Crystal	Symmetry	Case	Theory	Remark	Result
the reaction HCO* → CH* + O* on Si/Ti-terminated Ti5Si3(0001)	-	-	harmonic transition-state theory on optB88-vdW//rev-vdW-DF2	the same calculation in rev-vdW-DF2 missed its lab check on barriers; the program warned about an electronic state; an adsorbed atom has sunk below the surface	300 °C reverse rate constant per site at unit coverages, log10(k/s⁻¹) -13.7
diamond (Fd-3m) with 1.56% of the C atoms replaced by Ge (2.8×10²¹ cm⁻³)	-	periodic dopants in charge state q = 0, undoped lattice parameters from r2SCAN	r²SCAN	-	mean linear strain ε_lin if the fixed-cell constraint were released 1.039 %; dopant lattice expansion coefficient β = (Δa/a)/N 3.75 Å^3
reaction Ir(C2H4)2(Cp)* → Ir(cyclo[CCHCHCHCH])(C2H4)2* + H* on Ir(211) precovered with 7.7 NH per nm²	-	in-plane cell area 1.82 nm²	harmonic transition-state theory on rev-vdW-DF2	this method missed its lab check on clean surfaces' barriers; any barrier to entering the layer is left out; may be too fast, as any rise to the separated fragments isn't counted	log₁₀ of the reaction probability per gas-surface collision at 300 °C, without blocking by the layer -2.5
wurtzite aluminum nitride	-	point defect As_N, M_tot = 2 μ_B at q = +2, M_tot = 1 μ_B at q = +1	DD-r²SCAN	the spin is unsure; from an extrapolated curve; such barriers missed their lab check, and real ones can be far lower	classical barrier for hole capture at charge state +1 (configuration-coordinate diagram) 0.05 eV
hydroxylated α-quartz SiO2(0001) (9.7 geminal silanols/nm²)	-	etch step (*O)SiF3 + ClF3(g) → *OClF2 + SiF4(g) (ClF3 breaking the last Si-O back bond; once the site has reacted with 1 HF), simulation cell of 1.44 nm²	r²SCAN+rVV10	-	ZPE(TS) − ZPE(adsorbed reactant) 0.01 eV; ZPE correction to ETS (referenced to the separated reactants) 0.03 eV; ΔZPE for reactant adsorption 0.02 eV; zero-point energy correction to the reaction energy from separated reactants to separated products -0.01 eV
amorphous In-Ga-Zn-O (In:Ga:Zn = 2:3:1)	-	Zn atom (bonded to 4 O at 1.94 to 2.01 Å), undefected host, quenched structure no. 8	r²SCAN	such values missed their lab check; a learned potential made the glass	⁶⁷Zn quadrupolar coupling constant C_Q 14.9 MHz; electric field gradient asymmetry parameter 0.87
SiH3SiHSiH3 adspecies on the Si termination of Mo5Si3(110)	-	-	rev-vdW-DF2	-	net atoms-in-molecules (AIM) charge of the adsorbate -0.51 e; ΔΦ upon adsorption (1 adsorbate per 1.01 nm²) -0.30 eV; top harmonic vibrational frequency of the adsorbed species 2152 cm^-1
amorphous In-Ga-Zn oxide (In:Ga:Zn = 3:1:1)	-	Zn atom (with a share of the trapped electrons; neighbours O at 2.07, 2.14, 2.19 and 2.27 Å; nearest metal Zn at 2.73 Å; 1.46 Å from the defect) at an O vacancy (charge 0; the missing O was bonded to 2 In and 2 Zn; nearest metals Zn at 1.4 Å, Zn at 1.5 Å, In at 2.4 Å, In at 2.6 Å and Zn at 3.6 Å)	HSE06 on r²SCAN geometries	such values missed their lab check; a learned potential made the glass; the sign means little, as η is near 1	⁶⁷Zn quadrupolar coupling constant C_Q -9.7 MHz; electric field gradient asymmetry parameter 0.74
Si-N bond cleavage in SiF3-N(SiH3)2 (silicon nitride cluster model) by H2O2 in water, O-O bond of H2O2 retained	-	microsolvated by 3 extra waters, 1 mol/L etchant, associative route	ωB97M-V/SMD//B3LYP-D4	this method missed its lab check	electronic energy of the post-reaction complex with respect to the separated reactants -58.7 kJ mol⁻¹
β-phase Si3N4 (0001) surface with areal densities of 6.0 NH2/nm² and 6.0 NH/nm²	-	band of the Hf-N stretch of N bonded to two C and Hf (mixed with the rock of CH3 bonded to N; one mode per cell) at the reacting site after the step N-H* + Hf(NMe2)4 → N-Hf(NMe2)3* + HNMe2, in-plane cell area of 1.5 nm²	rev-vdW-DF2	the product may have lower forms	average length of the bonds undergoing the stretching vibration 2.067 Å
wurtzite gallium(III) nitride	-	Mn_Ga–P_N complex, charge +2, spin 1, about C3v symmetry, nucleus: Ga with 4 N at 1.94 to 1.98 Å, 4.82 Å from the atom with the most spin	HSE06	the isotropic part lacks core polarization	A_iso(⁶⁹Ga) 1.39 MHz; dipolar hyperfine coupling T(⁶⁹Ga) (A∥ = A_iso + 2T) 0.40 MHz
amorphous In-Ga-Zn-O (In:Ga:Zn = 1:3:2)	-	Zn atom (bonded to 4 O; 2.67 Å from the defect) at interstitial H (charge +1; as a hydroxyl; nearest metals Ga at 2.4 Å, In at 2.5 Å, In at 2.5 Å, Zn at 2.7 Å and Ga at 2.9 Å)	r²SCAN	not checked against measurements; a learned potential made the glass; without the cell's charged background, about 0.2 eV higher per unit of positive charge; with the core hole its sign may differ	initial-state Zn 1s core-level binding energy shift relative to the Zn average in the defect-free film 0.43 eV; ΔEB(Zn 1s, initial state) with respect to the same site in the defect-free cell 0.10 eV
NiSi2 (nickel disilicide)	Fm-3m	Ag diffusing by the vacancy mechanism, begun from Ag on an Ni site and an Ni vacancy, lowest pair configuration with Ag relocated to an Si site	RPBE on r²SCAN geometries	not checked against measurements; an upper bound; activation energies built on it missed their lab check	3D migration barrier 3.11 eV; E_saddle,max (solute hops) − E_min (solute–vacancy pair) 2.98 eV
Ta(NMe2)5 adsorbed on hydroxylated β-Ga2O3(010), with 5.8 terminal OH and 5.8 bridging OH per nm²	-	0.73 intact molecules per nm²	HSE06-D3//r²SCAN+rVV10	not checked against measurements	electronic adsorption energy ΔE_ads, exothermic negative -1.10 eV
hydroxylated wurtzite ZnO(0001) (5.6 bridging OH/nm²)	-	C atom (bonded to O and Mo, and to O of the surface) of intact adsorbed Mo(CO)6, surface coverage 0.92 nm⁻²	r²SCAN+rVV10	the slab has an unscreened polarization field; a bond of the surface opens	C-O bond distance 1.30 Å; C-Mo bond distance 2.24 Å; C–O bond length to the surface 1.28 Å; height relative to the topmost heavy atom of the surface before adsorption 1.0 Å
vapor-phase conversion of Ta(CH3)3Cl2 to Ta(CH3C(O)O)(CH3)2Cl2 by protonolysis with CH3C(O)OH (byproduct CH4)	-	-	r²SCAN-D4//ωB97X-D3(BJ)	the same calculation in ωB97M-V missed its lab check on activation energies	enthalpy of the singlet transition state relative to the separated reactants at 298 K -11.9 kJ mol⁻¹